DFT results

V6IrGa (Pm-3) by PBEsol -> lowest optical phonon at the zone centre (negative if imaginary) 137.5 cm⁻¹, electron-phonon coupling constant λ 0.695, electrons' mean free path at 300 K 2.081 nm
CaLaPdZn2 (Imm2), +2.4% biaxial strain in the (100) plane, other dimensions held by PBEsol -> lowest optical phonon at the zone centre (negative if imaginary) 72.30 cm⁻¹